Calculated properties

According to HSE06, Sn_Ga (next to 4 Sb) in Ga4Al2AsSb5 (P1) (1 out of 12) has a calculated gap between filled and empty levels of 0.000 eV.
According to TM, In_Al in CuHg2AlSe4 (I-4) (1 out of 4) has a calculated gap between filled and empty levels of 0.000 eV.
According to HSE06, Be_Pd in pyrite-type palladium diselenide (1 out of 8) has a calculated gap between filled and empty levels of 0.000 eV.
According to HSE06, Co_Mn in RbMnI3 (P6_3/mmc) (1 out of 6) has a calculated gap between filled and empty levels of 2.890 eV, a net spin moment of the cell of 2 μB and a largest spin moment on one atom of 4.527 μB.